When Ru at the Ti position in tetragonal TiSrO3 (charge +2, spin 1, about C1 symmetry, nucleus: Sr with 12 O at 2.65 to 2.86 Å, 3.4 Å from the atom with the most spin) is calculated with HSE (remark: some of the distortion may be the host's own; the isotropic part lacks core polarization), the ⁸⁷Sr Fermi contact constant a is -0.75 MHz and the b(⁸⁷Sr) (hyperfine convention A∥ = a + 2b) is -0.19 MHz.